Calculated properties

Formula  Symmetry  System  Method  Remark  Result
ordered Sc₀.₇₅Al₀.₂₅N  No. 6  -  revPBE  -  calculated band-gap energy 1.13 eV
HfZr3O8  P-4m2  -1.5% biaxial strain in the (001) plane  DFT (PBE)  -  lattice constant a 3.562 Å; lattice parameter c 10.62 Å; crystal density 7.150 g/cm3; ⟨d_NN⟩ 2.061 Å; shortest O–neighbor distance in the first coordination shell 2.058 Å; largest O–ligand distance in the first coordination shell 2.064 Å
InAuSb₂  No. 160  -  PET-MAD-S 1.6 (machine-learned potential)  -  C44 7.67 GPa; ν (Hill average) 0.429; longitudinal sound velocity v_l (polycrystalline) 2.919 km s⁻¹; v_t (polycrystal) 1.026 km s⁻¹; Debye temperature from elastic constants 109.6 K
bcc Fe  -  (001)-plane biaxial strain: -2%  DFT (PBE)  doubtful  energy relative to the unstrained structure 7.496 meV atom⁻¹